Fe4Al3 (space group I4/mmm) / DFT (LDA) (remark: doubtful: it includes the strain energy of another functional's geometry) / ΔH_f -0.20 eV per atom
V8Pt (space group I4/mmm), (101) surface, 5.7 Å film / hybrid DFT (HSE06) / E_vac − E_F 3.76 eV
alpha-magnesium silver antimonide, Au replacing Ag (AuAg) (9-fold site), 1 out of 8 / hybrid DFT (HSE06) / substitutional energy -0.39 eV
MnCo3 (11-20) (space group P-6m2), 4.9 Å thick / PET-OMat-S (machine-learned potential) / surface energy per unit area 2.51 J/m^2